First-principles data

formula & space group & method & result \\
\hline
Li2GeF6 & P321 & r²SCAN & m$_{n}$* parallel to the (001) plane 0.81 m_e; effective mass of electrons along the crystallographic c axis 0.90 m_e \\
Ca2LaAgSe4 & P2/m & r2SCAN+rVV10 & m$_{e}$* along [101] 0.35 m_e; electron effective mass along [010] 0.37 m_e; electron effective mass at 2° from [10$\bar{1}$] 8.3 m_e \\
Li$_2$RbSe$_4$V & I$\bar{4}$2m, #121 & r2SCAN+rVV10 & m$_{n}$* parallel to the (001) plane 2.1 m_e; effective mass of electrons along the crystallographic c axis 0.92 m_e \\
strontium calcium silver phosphide (SrCaAg$_{2}$P$_{2}$) & P$\bar{3}$m1, No. 164 & r²SCAN & m$_{n}$* parallel to the (001) plane 0.49 m_e; effective mass of electrons along the crystallographic c axis 2.4 m_e \\
perovskite FeTiO3 & Pnma & r2SCAN+U & electron effective mass along [010] 1.3 m_e; effective mass of electrons along the crystallographic c axis 1.6 m_e; conduction-band effective mass along a 1.7 m_e \\
delafossite silver ferrite & R$\bar{3}$m, No. 166 & r2SCAN+U & m$_{n}$* parallel to the (001) plane 1.9 m_e; effective mass of electrons along the crystallographic c axis 0.78 m_e \\
rubidium bismuth chloride (RbBiCl$_{4}$) & C2/c, No. 15 & r2SCAN+rVV10 & electron effective mass at 16° from the normal to the bc plane 1.7 m_e; electron effective mass in a direction tilted 16 degrees from the c axis 6.6 m_e \\
(H$_{3}$O)$_{2}$C$_{2}$O$_{2}$N$_{8}$ & C2/m, No. 12 & r2SCAN+rVV10 & electron effective mass at 9° from the a axis 1.4 m_e; m$_{e}$* at 9° from the ab-plane normal 3.5 m_e; electron effective mass along [010] 4.0 m_e \\
CaMgPBr & R-3m & r2SCAN+rVV10 & m$_{n}$* parallel to the (001) plane 0.34 m_e; effective mass of electrons along the crystallographic c axis 2.2 m_e \\
copper mercury palladium oxide (CuHgPdO$_{4}$) & Imma, No. 74 & r²SCAN & effective mass of electrons along the crystallographic c axis 0.33 m_e; conduction-band effective mass along a 0.39 m_e; electron effective mass along [010] 0.77 m_e \\
C$_{15}$H$_{12}$N$_{2}$OS & P$\bar{1}$, No. 2 & r2SCAN+rVV10 & electron effective mass at 3° from the a axis 2.1 m_e; electron effective mass at 10° from [01$\bar{1}$] 25 m_e \\
Rb2AuSbS4 & Pbcm & r2SCAN+rVV10 & effective mass of electrons along the crystallographic c axis 0.30 m_e; electron effective mass along [010] 1.1 m_e; conduction-band effective mass along a 1.6 m_e \\